{"formula": "Ni3O4", "sg": "C2/m", "xc": "r2SCAN+U", "bulk modulus K [GPa]": 189}